Within PBEsol, PbFe2HfO6 (R32) is found to have a DOS within ~0.2 eV of EF of 0.452 states/eV per atom, a spin polarisation in the vicinity of the Fermi level of -78.30 % and a maximum atom-resolved spin moment of 2.611 Bohr magnetons.